Calculated properties

formula  case  functional  remark  shortest hydrogen-bond length from H to its acceptor (accepted from N) [Å]  height above the adsorbate-free surface's top heavy atom [Å]
AlN(10-10), with one NH2 on each top Al and one H on each top N  F atom (no bond to the surface; accepting 3 H bonds from N) of reacted HF (split into F (with no bond to the surface) and H (on N)), coverage 1.08 per nm²  r2SCAN+rVV10  other products may be lower  1.46  0.5